Relaxed structures from a DFT study of Sb on P's site at the In core of the 90° Shockley partial in InP (F-43m)

They can include metastable forms and reference structures, such as a clean host or a free molecule. Learned potentials proposed many of the starting structures, and made any amorphous part.

The defect in the dipole's cell (In288P287Sb), relaxed in r2SCAN:
576
Lattice="20.4103 -20.5032 0.021 22.9027 20.5032 -0.0398 0 0 16.707" pbc="T T T"
In 23.637 -16.661 0.017
P 16.284 -14.097 0.017
P 23.523 -14.103 0.011
In 18.7 -13.243 0.01
In 25.905 -13.213 0.02
P 11.417 -10.686 0.019
P 25.878 -10.664 0.009
In 13.839 -9.817 0.017
In 28.273 -9.808 0.017
P 28.298 -7.26 0.005
P 13.886 -7.241 0.017
In 8.945 -6.403 0.008
In 16.322 -6.398 0.003
In 30.698 -6.421 0.01
P 37.692 -3.915 -0.008
P 16.454 -3.834 0.006
In 18.909 -2.991 -0.005
P 19.323 -0.452 -0.003
P 3.623 -0.436 -0.002
P 36.888 2.933 -0.005
P 22.062 2.986 -0.015
P 15.008 3.121 -0.008
In 39.298 3.844 -0.021
In 17.392 3.917 -0.012
P 31.883 6.347 0.026
P 24.595 6.416 -0.016
P 17.444 6.455 -0.001
In 34.308 7.23 -0.01
In 19.839 7.293 -0.014
In 27.021 7.255 -0.011
P 12.649 9.821 -0.019
P 19.841 9.841 -0.006
P 27.049 9.818 -0.014
In 15.047 10.654 0.021
In 22.239 10.696 -0.018
In 29.47 10.665 0
P 29.434 13.232 -0.022
P 22.184 13.251 -0.021
In 17.393 14.046 -0.013
In 24.588 14.101 -0.028
In 19.639 17.501 -0.033
In 31.878 3.763 0.088
P 15.006 13.194 0.071
In 33.175 -3.061 0.246
In 14.573 0.609 0.15
P 33.924 -0.613 0.855
In 12.056 0.704 1.369
P 35.996 -0.608 1.765
P 12.702 -3.698 2.029
P 30.021 -0.494 1.973
P 22.959 -0.44 2.022
In 25.396 0.443 1.965
In 40.885 0.442 2.043
P 25.708 2.989 2.048
P 11.454 3.12 2.003
In 13.815 4.014 2.044
In 23.234 17.515 2.045
P 22.901 20.066 2.029
P 17.642 -17.512 2.096
In 20.048 -16.654 2.096
P 19.92 -14.098 2.095
P 27.106 -14.089 2.095
In 15.026 -13.28 2.106
In 22.321 -13.244 2.095
P 15.034 -10.696 2.109
P 22.285 -10.687 2.089
P 29.455 -10.685 2.095
In 31.857 -9.874 2.084
In 10.213 -9.795 2.108
In 17.46 -9.84 2.094
In 24.683 -9.822 2.093
P 17.514 -7.272 2.092
P 24.714 -7.268 2.082
P 31.843 -7.345 2.081
P 10.225 -7.207 2.094
In 19.94 -6.418 2.085
In 27.113 -6.413 2.084
In 12.655 -6.299 2.067
P 20.093 -3.858 2.08
P 27.213 -3.859 2.062
P 5.203 -3.848 2.093
In 36.515 -3.112 2.096
In 7.622 -2.987 2.102
In 22.519 -2.977 2.065
In 29.613 -3.03 2.071
In 15.238 -2.944 2.08
P 15.802 -0.429 2.127
In 4.781 0.423 2.108
In 18.218 0.435 2.106
P 4.429 2.971 2.081
P 18.484 2.987 2.087
In 35.549 3.701 2.082
In 28.17 3.812 2.054
In 6.798 3.866 2.068
In 20.891 3.854 2.077
P 35.509 6.305 2.068
P 20.999 6.41 2.077
P 28.241 6.382 2.07
P 13.854 6.531 2.077
In 30.679 7.222 2.118
In 9.079 7.278 2.08
In 16.265 7.302 2.087
In 23.404 7.274 2.075
P 16.253 9.837 2.105
P 23.43 9.833 2.074
P 30.701 9.805 2.088
In 18.646 10.686 2.085
In 25.842 10.682 2.073
P 18.589 13.233 2.086
P 25.799 13.243 2.064
In 20.977 14.097 2.07
In 28.213 14.093 2.068
P 20.848 16.65 2.055
In 34.226 -6.516 2.206
P 7.231 -0.437 2.167
P 33.035 2.871 2.226
P 34.163 -3.986 2.369
In 32.346 0.392 2.608
In 28.822 0.421 4.019
In 37.11 0.414 3.998
P 30.633 -4.065 4.144
In 26.081 -2.981 4.149
P 26.428 -0.437 4.117
P 39.603 -0.435 4.064
In 21.826 0.436 4.131
In 39.294 3.828 4.136
In 24.508 3.851 4.14
P 24.444 16.644 4.139
In 19.645 17.532 4.134
P 21.252 -17.521 4.184
In 23.646 -16.662 4.184
P 16.281 -14.111 4.185
P 23.517 -14.109 4.183
In 18.697 -13.253 4.181
In 25.907 -13.252 4.182
P 11.417 -10.695 4.194
P 18.675 -10.691 4.18
P 25.858 -10.703 4.178
In 28.252 -9.864 4.179
In 13.824 -9.778 4.185
In 21.086 -9.836 4.177
P 21.133 -7.277 4.172
P 28.245 -7.327 4.171
P 13.847 -7.183 4.18
In 30.658 -6.581 4.177
In 8.983 -6.358 4.187
In 16.306 -6.396 4.174
In 23.538 -6.406 4.168
P 37.705 -3.887 4.198
P 8.962 -3.778 4.176
P 16.432 -3.834 4.168
P 23.674 -3.85 4.157
In 3.944 -3.01 4.178
In 11.449 -2.973 4.173
In 18.899 -2.985 4.162
P 3.583 -0.461 4.163
P 19.411 -0.459 4.152
Sb 11.515 -0.173 4.162
In 1.165 0.431 4.156
In 8.551 0.528 4.161
In 14.637 0.545 4.169
P 29.356 2.94 4.167
P 7.984 3.026 4.163
P 22.085 2.987 4.151
P 36.862 2.963 4.154
P 14.887 3.084 4.165
In 10.346 3.899 4.164
In 17.315 3.868 4.166
P 31.877 6.342 4.229
P 10.289 6.446 4.163
P 17.414 6.421 4.177
P 24.609 6.411 4.155
In 34.309 7.216 4.162
In 12.661 7.332 4.167
In 19.815 7.269 4.165
In 27.032 7.259 4.155
P 19.831 9.821 4.17
P 27.062 9.825 4.158
P 12.642 9.859 4.17
In 15.057 10.641 4.202
In 22.228 10.684 4.163
In 29.483 10.683 4.17
P 15.026 13.172 4.248
P 22.175 13.239 4.159
P 29.466 13.257 4.155
In 17.393 14.067 4.179
In 24.577 14.089 4.153
In 31.859 3.759 4.31
In 32.924 -3.112 4.449
P 32.236 -0.633 5.081
P 30.161 -0.642 5.928
P 36.127 -0.486 6.149
P 20.092 -3.854 6.247
P 27.177 -3.896 6.248
In 29.574 -3.131 6.221
In 7.622 -2.987 6.247
In 22.519 -2.977 6.246
P 7.237 -0.437 6.161
P 15.814 -0.431 6.202
P 22.925 -0.437 6.249
In 4.788 0.425 6.213
In 18.232 0.433 6.21
In 40.834 0.429 6.156
In 25.341 0.455 6.237
P 4.433 2.972 6.243
P 18.489 2.986 6.242
P 25.684 2.998 6.241
In 28.132 3.843 6.23
In 20.898 3.851 6.235
In 9.082 7.282 6.244
In 23.409 7.268 6.243
P 23.432 9.828 6.249
In 25.845 10.675 6.247
P 25.8 13.238 6.24
In 20.975 14.104 6.245
In 28.214 14.089 6.24
P 20.841 16.658 6.227
In 23.228 17.52 6.224
P 22.871 20.068 6.183
P 17.617 -17.519 6.267
In 20.029 -16.664 6.267
P 19.907 -14.106 6.271
P 27.109 -14.087 6.268
In 22.311 -13.252 6.268
In 15.069 -13.237 6.273
P 15.05 -10.664 6.263
P 22.277 -10.695 6.268
P 29.456 -10.68 6.267
In 31.857 -9.86 6.291
In 10.217 -9.799 6.286
In 17.474 -9.823 6.268
In 24.674 -9.833 6.261
P 17.52 -7.26 6.258
P 24.701 -7.281 6.258
P 31.843 -7.328 6.29
P 10.227 -7.21 6.279
In 19.945 -6.412 6.258
In 27.102 -6.446 6.259
In 12.657 -6.3 6.294
P 5.204 -3.851 6.265
P 12.703 -3.697 6.318
In 36.499 -3.025 6.269
In 15.241 -2.944 6.258
P 11.453 3.118 6.323
In 35.638 3.826 6.277
In 6.802 3.868 6.258
In 13.813 4.013 6.285
P 21.001 6.409 6.25
P 28.23 6.404 6.252
P 35.557 6.391 6.253
P 13.853 6.529 6.255
In 30.667 7.245 6.299
In 16.263 7.302 6.269
P 16.252 9.837 6.292
P 30.698 9.821 6.266
In 18.647 10.679 6.258
P 18.594 13.223 6.26
In 34.236 -6.509 6.352
P 33.216 2.932 6.402
P 34.181 -3.976 6.452
In 33.799 0.439 6.803
In 12.06 0.702 6.958
P 26.621 -0.434 8.249
In 29.12 0.426 8.162
In 37.347 0.386 8.21
In 14.576 0.609 8.173
P 21.244 -17.525 8.349
In 23.634 -16.662 8.346
P 23.522 -14.105 8.35
In 25.903 -13.215 8.341
P 25.875 -10.667 8.346
In 28.271 -9.812 8.345
P 28.292 -7.265 8.347
P 13.886 -7.242 8.346
In 16.323 -6.399 8.35
In 23.54 -6.402 8.347
P 30.76 -3.875 8.344
P 37.686 -3.911 8.349
P 16.455 -3.835 8.333
P 23.682 -3.842 8.337
In 18.91 -2.991 8.334
In 26.091 -2.959 8.33
P 19.326 -0.452 8.324
P 3.617 -0.436 8.314
P 39.755 -0.448 8.287
In 1.167 0.425 8.309
In 21.745 0.439 8.325
P 36.885 2.93 8.346
P 22.063 2.986 8.33
P 29.391 2.967 8.295
P 15.007 3.121 8.336
In 39.294 3.841 8.327
In 17.392 3.917 8.34
In 24.488 3.86 8.328
P 24.596 6.415 8.338
In 34.309 7.227 8.348
In 19.839 7.293 8.342
In 27.022 7.253 8.343
P 19.841 9.841 8.349
P 27.05 9.817 8.341
In 22.239 10.696 8.338
P 29.435 13.231 8.336
P 22.184 13.252 8.333
In 17.389 14.051 8.345
In 24.587 14.102 8.329
P 24.461 16.66 8.313
In 19.635 17.501 8.321
P 16.283 -14.099 8.365
In 18.699 -13.245 8.363
P 11.417 -10.689 8.379
P 18.673 -10.681 8.361
In 13.839 -9.818 8.361
In 21.086 -9.827 8.356
P 21.13 -7.266 8.352
In 8.945 -6.403 8.364
In 30.693 -6.428 8.365
P 8.85 -3.84 8.362
In 3.965 -2.987 8.357
In 11.271 -2.957 8.385
In 8.132 0.426 8.354
P 7.935 2.992 8.357
In 31.879 3.762 8.445
In 10.265 3.964 8.377
P 31.883 6.346 8.384
P 10.251 6.492 8.359
P 17.444 6.455 8.352
In 12.658 7.29 8.357
P 12.649 9.82 8.351
In 15.047 10.654 8.383
In 29.47 10.664 8.354
P 15.004 13.193 8.429
In 33.155 -3.05 8.593
P 10.503 -0.479 8.581
P 33.908 -0.618 9.197
P 35.993 -0.589 10.152
P 30.019 -0.495 10.339
P 15.671 -0.385 10.295
In 25.372 0.44 10.334
P 17.638 -17.513 10.444
In 20.043 -16.655 10.441
P 19.92 -14.098 10.445
P 27.079 -14.056 10.433
In 22.322 -13.245 10.439
P 22.286 -10.688 10.439
P 29.442 -10.64 10.442
In 31.857 -9.867 10.447
In 24.683 -9.825 10.437
P 17.51 -7.257 10.45
P 24.714 -7.271 10.433
P 31.845 -7.34 10.438
In 12.666 -6.353 10.415
In 19.938 -6.408 10.442
In 27.111 -6.415 10.43
P 27.212 -3.862 10.418
P 12.744 -3.769 10.363
P 20.08 -3.845 10.436
In 22.511 -2.976 10.422
In 29.611 -3.032 10.426
In 15.239 -2.927 10.394
P 22.922 -0.435 10.4
In 18.125 0.436 10.374
In 40.885 0.44 10.388
P 4.384 2.981 10.426
P 18.489 2.98 10.426
P 25.701 2.986 10.403
In 35.557 3.696 10.442
In 28.166 3.809 10.41
In 6.739 3.904 10.413
In 13.821 3.893 10.433
In 20.895 3.851 10.422
P 35.513 6.301 10.423
P 13.833 6.438 10.442
P 20.999 6.408 10.431
P 28.24 6.38 10.425
In 9.041 7.335 10.42
In 16.237 7.264 10.441
In 23.404 7.275 10.428
P 23.432 9.834 10.429
P 30.7 9.806 10.444
In 18.633 10.671 10.438
In 25.845 10.686 10.428
P 18.583 13.22 10.439
P 25.806 13.248 10.42
In 20.97 14.09 10.423
In 28.22 14.107 10.426
P 20.843 16.644 10.406
In 23.227 17.513 10.398
P 22.898 20.065 10.364
In 15.03 -13.282 10.457
P 15.037 -10.697 10.454
In 10.21 -9.795 10.468
In 17.46 -9.83 10.451
P 10.223 -7.205 10.453
P 5.214 -3.835 10.455
In 36.518 -3.089 10.454
In 7.624 -2.927 10.465
P 7.126 -0.396 10.528
In 4.707 0.431 10.454
P 11.408 3.093 10.476
In 30.678 7.221 10.475
P 16.241 9.807 10.461
In 34.227 -6.505 10.561
P 33.039 2.869 10.583
P 34.166 -3.978 10.713
In 11.019 0.604 10.81
In 32.349 0.39 10.955
In 37.154 0.414 12.336
P 39.642 -0.435 12.43
In 28.815 0.421 12.378
P 21.229 -17.522 12.537
In 23.617 -16.654 12.537
P 16.287 -14.107 12.539
P 23.505 -14.103 12.536
In 18.702 -13.249 12.534
In 25.891 -13.238 12.535
P 11.421 -10.697 12.547
P 18.678 -10.685 12.534
P 25.851 -10.692 12.531
In 13.835 -9.796 12.538
In 21.091 -9.834 12.53
In 28.238 -9.84 12.532
P 21.133 -7.274 12.526
P 28.242 -7.309 12.524
P 13.86 -7.208 12.533
In 30.658 -6.572 12.53
In 16.3 -6.363 12.528
In 23.541 -6.409 12.522
In 9.019 -6.279 12.54
P 30.639 -4.057 12.498
P 23.67 -3.853 12.512
P 37.711 -3.888 12.547
P 16.407 -3.785 12.521
P 9.044 -3.662 12.528
In 3.934 -3 12.531
In 11.607 -3.006 12.527
In 18.881 -2.966 12.515
In 26.079 -2.988 12.505
P 12.441 -0.555 12.521
P 3.53 -0.458 12.515
P 19.255 -0.42 12.506
P 26.421 -0.443 12.474
In 1.128 0.43 12.508
In 21.718 0.435 12.485
In 14.779 0.453 12.518
In 8.466 0.612 12.509
P 29.353 2.94 12.523
P 14.946 2.999 12.518
P 22.071 2.981 12.504
P 36.874 2.963 12.514
P 7.885 3.119 12.516
In 24.498 3.848 12.494
In 39.301 3.832 12.492
In 17.345 3.857 12.519
In 10.227 4.061 12.514
P 17.409 6.406 12.53
P 24.61 6.412 12.508
P 10.249 6.57 12.516
In 34.312 7.214 12.515
In 12.667 7.314 12.52
In 19.81 7.262 12.518
In 27.034 7.268 12.508
P 12.648 9.845 12.524
P 19.826 9.813 12.522
P 27.075 9.839 12.51
In 22.224 10.68 12.516
In 29.497 10.712 12.523
P 22.173 13.235 12.511
P 29.5 13.298 12.508
In 17.394 14.066 12.531
In 24.574 14.088 12.505
P 24.438 16.642 12.491
In 19.652 17.532 12.489
P 31.879 6.339 12.584
In 15.057 10.638 12.555
P 15.027 13.17 12.6
In 31.86 3.754 12.666
In 32.933 -3.11 12.794
P 32.25 -0.632 13.435
In 11.04 0.604 14.244
P 30.174 -0.635 14.278
P 36.156 -0.483 14.489
P 7.138 -0.394 14.5
In 40.854 0.432 14.522
P 17.619 -17.517 14.627
In 20.029 -16.662 14.63
P 19.91 -14.104 14.628
P 27.083 -14.051 14.637
In 22.314 -13.251 14.63
In 15.075 -13.236 14.629
P 15.053 -10.663 14.626
P 22.279 -10.694 14.624
P 29.444 -10.632 14.626
In 31.857 -9.851 14.635
In 10.213 -9.797 14.632
In 17.474 -9.812 14.618
In 24.678 -9.834 14.624
P 24.705 -7.282 14.615
P 31.846 -7.319 14.639
P 10.225 -7.205 14.627
P 17.515 -7.244 14.608
In 19.942 -6.402 14.609
In 27.105 -6.443 14.62
P 27.185 -3.894 14.604
P 5.216 -3.837 14.607
P 20.078 -3.842 14.598
In 29.582 -3.122 14.573
In 22.507 -2.976 14.598
In 36.511 -3.024 14.618
In 7.626 -2.927 14.59
In 15.242 -2.927 14.65
P 22.881 -0.433 14.581
In 4.718 0.434 14.569
In 18.135 0.436 14.647
In 25.308 0.454 14.578
P 4.389 2.983 14.604
P 18.493 2.98 14.609
P 25.675 2.996 14.594
P 11.405 3.096 14.557
In 20.902 3.848 14.595
In 28.126 3.844 14.583
In 35.647 3.831 14.628
In 6.742 3.909 14.618
In 13.821 3.892 14.603
P 13.833 6.436 14.598
P 21.001 6.406 14.603
P 28.228 6.406 14.604
P 35.562 6.394 14.607
In 30.665 7.246 14.649
In 9.044 7.342 14.611
In 16.236 7.264 14.621
In 23.409 7.269 14.595
P 16.24 9.806 14.642
P 23.435 9.829 14.601
P 30.696 9.824 14.617
In 18.635 10.661 14.611
In 25.848 10.68 14.598
P 18.59 13.209 14.61
P 25.808 13.244 14.59
In 20.971 14.095 14.598
In 28.221 14.104 14.589
P 20.841 16.65 14.582
In 23.226 17.518 14.579
P 22.881 20.067 14.561
In 34.24 -6.504 14.703
In 12.668 -6.355 14.653
P 12.746 -3.77 14.69
P 15.678 -0.385 14.738
P 34.19 -3.969 14.802
P 33.225 2.931 14.759
In 33.84 0.443 15.141
P 10.496 -0.484 16.461
In 29.114 0.428 16.505
In 37.363 0.394 16.546
P 26.615 -0.434 16.581
P 39.764 -0.448 16.646
P 29.391 2.969 16.645
P 21.246 -17.524 16.716
P 18.673 -10.68 16.709
In 21.086 -9.827 16.709
P 21.13 -7.266 16.7
In 23.54 -6.402 16.7
P 30.772 -3.865 16.697
P 8.85 -3.84 16.695
P 23.682 -3.842 16.684
In 3.966 -2.987 16.701
In 11.271 -2.961 16.668
In 26.09 -2.958 16.681
In 1.176 0.427 16.687
In 8.128 0.429 16.681
In 21.74 0.439 16.678
P 7.934 2.994 16.677
In 24.487 3.86 16.684
In 10.264 3.966 16.657
P 10.251 6.494 16.673
In 12.658 7.291 16.68
P 24.463 16.659 16.664
